hydroxylated α-cristobalite SiO$_{2}$(101) (single silanols, 4.9 OH/nm²), band of the bend of OH bonded to Si (mixed with the Si-O stretch of OH bonded to Si; the lower in wavenumber of 2 such; 4 modes per cell) at the reacting site before the step O-H* + SiMe3Cl → O-SiMe2Cl* + CH4, 1.6 nm² cell by r2SCAN+rVV10 (remark: such values missed their lab check in r2SCAN+rVV10) -> harmonic wavenumber (intensity-weighted mean) 916 cm-1, harmonic wavenumber with D in place of H 787 cm-1
MoOCl$_{4}$(ads) → MoOCl$_{3}$(ads) + Cl(ads) on Mo(110) at an O precoverage of 5.3 nm⁻², 1.12 nm² cell by r2SCAN+rVV10//rev-vdW-DF2 (remark: the same calculation in rev-vdW-DF2 missed its lab check on clean surfaces' barriers; the layer rearranges into a higher form than its reference, and a lower one may exist) -> energy of the transition state relative to the gas-phase reactant -5.65 eV
gaseous CClBr2I, name: dibromochloroiodomethane by ωB97M-V//ωB97X-D3(BJ) -> vertical ionization energy 9.65 eV
diamond (carbon), substitutional Ru dopant ($\mathrm{Ru_{C}}$), net spin 0 μB at charge 0 and 1 μB at charge -1 by HISS (remark: such values missed their lab check) -> vertical emission energy if radiative (electron capture at charge 0) 0.35 eV, vertical photoionization energy (electron release from charge -1) 1.06 eV, vertical emission energy if radiative (hole capture at charge -1) 4.96 eV, vertical photoionization energy (hole release from charge 0) 5.67 eV
self-trapped holes (a peroxide at charge +2) in amorphous In2O3, on atoms within a few Å of an O site at the top of the valence band, originally bonded to In at 2.09 Å, In at 2.15 Å, In at 2.25 Å by DFT-r2SCAN (remark: a learned potential made the glass; not checked against measurements, and a related check on crystals missed; a single hole may be bound too weakly; one site in one model; includes a lasting rearrangement of the glass) -> effective correlation energy U -0.28 eV
gas-phase reaction VCl3(NEt2) → VCl3 + NEt2 by r2SCAN-D4//PBE0-D3(BJ) (remark: not checked against measurements) -> bond dissociation enthalpy at 298 K 281.8 kJ/mol
electron-induced dipolar dissociation of gaseous HfCl$_{4}$(C$_{2}$H$_{4}$) into Cl⁻ and HfCl$_{3}$(C$_{2}$H$_{4}$)⁺ by r2SCAN-D4//ωB97X-D3(BJ) (remark: not checked against measurements) -> thermochemical threshold energy at 0 K 7.67 eV
exchange reaction MoO$_{2}$I$_{2}$(g) + Al(CH$_{3}$)$_{3}$(g) → MoO$_{2}$(CH$_{3}$)I(g) + Al(CH$_{3}$)$_{2}$I(g) by ωB97M-V//ωB97X-D3(BJ) -> Eckart tunneling factor at the highest transition state (100 °C) 1, Eckart tunneling factor at the highest transition state (200 °C) 1, Eckart tunneling factor at the highest transition state (300 °C) 1, Eckart tunneling factor at the highest transition state (400 °C) 1
elementary step Al(N(CH$_{3}$)$_{2}$)2(Me-amd)* → Al(N(CH$_{3}$)$_{2}$)2* + Me-amd* on the mixed Al/Ir termination of IrAl(110), Me-amd: N,N'-dimethylacetamidinate by r2SCAN+rVV10//rev-vdW-DF2 (remark: the same calculation in rev-vdW-DF2 missed its lab check) -> activation barrier from the adsorbed reactant 0.46 eV, energy of the transition state relative to the gas-phase reactant -2.67 eV
Ge-terminated Si(001)-(2×1), clean apart from the reaction site, with Ge as the top atomic layer, reaction SiHCl2* → SiCl2* + H* (decomposition of an adsorbed fragment; the group's H moves to a surface Ge atom that is two bonds from its site, and its Si atom bonds to a surface Ge atom that is three or more bonds from its site) at the two atoms of one dimer (Ge-SiHCl2 and Ge-H), 2.36 nm² cell by RPBE//r2SCAN+rVV10 (remark: not checked against measurements; a bare dimer is flat rather than buckled in some state) -> reaction energy 1.63 eV, reaction energy (to the product, at the best site found) -0.08 eV
amorphous In-Ga mixed oxide with a molar In-to-Ga ratio of 3:1, In atom (bonded to 6 O; 3.58 Å from the defect) at interstitial H (charge -1; as a hydroxyl; nearest metals In at 2.6 Å, Ga at 2.8 Å, Ga at 2.8 Å, In at 2.9 Å and Ga at 3.0 Å) by DFT-r2SCAN (remark: not checked against measurements; a learned potential made the glass; it may ionize in a larger cell; metals trap two of the electrons, and in HSE06 such forms are almost never as stable as charge +1; without the cell's charged background, about 0.2 eV higher per unit of positive charge; with the core hole its sign may differ) -> initial-state In 1s binding-energy shift (relative to its element's mean in the defect-free film) 0.40 eV, initial-state In 1s binding-energy shift (relative to the same atom without the defect) 0.14 eV
diamond cubic elemental silicon (space group Fd$\bar{3}$m, No. 227), Si vacancy complexed with a substitutional Zn dopant ($\mathrm{V_{Si}}$–$\mathrm{Zn_{Si}}$), charge -2, spin 1, about C3v symmetry, nucleus: Si with 3 Si at 2.37 Å, with the most spin, mean of 3 alike by DD-PBE0 on HSE06 geometries -> net spin on the atom (in its Voronoi cell) 0.329 electrons